First-principles data

crystal & symmetry & case & method & remark & result \\
\hline
SnGe$_{10}$Si & Cm & neutral missing germanium atom (V$_{Ge}$) (site 5 of 10), 36-atom supercell, elemental reference states & PBEsol & doubtful: a label or description may not fit the structure that was computed & formation energy 1.14 eV \\
Rh$_7$ScCa$_2$P$_3$ & I-4m2 & lanthanum on the calcium site (La$_{Ca}$), site fraction 1/4 & r2SCAN+SOC & doubtful: it includes the strain energy of another functional's geometry & substitution energy -0.78 eV \\
ZnHfN2 & P3m1 & (11-20) surface, 6.5 Å film & HSE06 & - & average nearest-neighbor distance 1.942 Å; geometric slab thickness excluding atomic radii 5.181 Å; separation of the closest pair of atoms 1.846 Å \\
CaCu2Zn9 & P6/mmm & neutral Cu interstitial, 36-atom cell & HSE12s & - & average DOS within approximately ±0.4 eV of the Fermi level 0.210 states/eV per atom \\
SnCdSiO$_5$ & C2/c & neutral missing cadmium atom (V$_{Cd}$), 48 atoms/cell & r2SCAN+rVV10 & - & theoretical width of the largest electronic gap close to E$_F$ 2.416 eV; theoretical HOMO-LUMO energy gap ΔE$_{HL}$ 0.211 eV \\
Ga$_2$In$_2$PSb$_3$ & R-3m & neutral indium self-interstitial (In$_{i}$), 32 atoms/cell & vdW-DF2 & - & average DOS within approximately ±0.4 eV of the Fermi level 0.438 states/eV per atom \\
Ni$_6$CoFe$_2$Mn & P2$_1$/m & - & r2SCAN & - & mass per unit volume 8.630 g/cm3; average nearest-neighbor distance 2.462 Å; lattice parameter a 7.899 Å; length of lattice vector b 3.559 Å; unit-cell parameter c 7.908 Å; conventional unit-cell parameter β 90.24 ° \\
delta-SnAu & - & vanadium on the gold site, site fraction 1/16 & HSE06 & doubtful & average DOS within approximately ±0.4 eV of the Fermi level 0.303 states/eV per atom; M$_{tot}$ per cell 3.869 μB \\
MgYPd2 & P4/mmm & Pb substituting for Mg, 1 in 8 & PET-OMAD-S (machine-learned potential) & - & substitution energy 0.92 eV \\
ScYCS & P6$_3$mc & - & r2SCAN & - & enthalpy of formation -1.55 eV atom⁻¹ \\
NiRhMg$_4$(100) slab & I422 & film thickness 6.2 Å & PBEsol & - & surface energy γ 1.48 J/m^2 \\
ZnPd$_4$Ti$_4$(001) slab & I4/mmm & film thickness 5.7 Å & vdW-DF-cx & - & work function φ 3.74 eV \\
Ni$_8$Co$_4$Fe(001) slab & C2/m & film thickness 10.1 Å & LDA & - & magnetic moment per atom 1.14 μB/atom \\
In$_9$Mg$_2$Sr$_3$ & C2/m & silver on the indium site (Ag$_{In}$) (8-fold site), site fraction 1/18 & PBEsol & - & average DOS within approximately ±0.4 eV of the Fermi level 0.357 states/eV per atom \\
GaAg$_3$Pd$_4$(100) slab & I4/mmm & film thickness 10.4 Å & r2SCAN & - & surface energy γ 1.24 J/m^2 \\
In$_9$Zr$_2$ & P-3 & neutral missing indium atom (V$_{In}$) (11-fold site), 33-atom supercell, In-rich conditions & PET-OMat-S (machine-learned potential) & - & formation energy 0.55 eV \\
Rh$_5$NbMg$_4$ & P4/mmm & zirconium on the niobium site (Zr$_{Nb}$), site fraction 1/4 & HSE06 & - & substitution energy -1.07 eV \\
Ga$_4$CuNi$_2$Y(11-20) slab & R-3m & film thickness 10.1 Å & vdW-DF2 & - & work function φ 4.50 eV \\
Ni$_9$La$_2$Si & Cmmm & neutral missing nickel atom (V$_{Ni}$) (site 2 of 4), 36-atom supercell, elemental reference states & r2SCAN & - & formation energy 1.63 eV \\
MgRuAs & Pnma & neutral Ru vacancy, 24-atom cell, from the pure elements & MACE-MPA-0 (machine-learned potential) & - & formation energy 0.69 eV \\
GaSb & R-3m & neutral antisite gallium on the antimony sublattice (Ga$_{Sb}$), 28-atom supercell, Ga-rich conditions & r2SCAN+D3(BJ)-ATM & - & formation energy 0.79 eV \\
β-FeSO$_4$ & - & gallium on the iron site (Ga$_{Fe}$), site fraction 1/8 & r2SCAN+rVV10 & - & M$_{tot}$ per cell 27 μB; largest atomic spin magnetic moment 3.462 μB \\
Ga$_2$PtCa & - & (010) slab, thickness ≈ 10 Å, Eu substituted for the outermost Ca & HISS & - & work function φ 2.70 eV \\
Ni$_5$Ta(100) slab & Cmmm & film thickness 9.0 Å & vdW-DF3-opt1 & doubtful: it includes the strain energy of another functional's geometry & surface energy γ 2.84 J/m^2 \\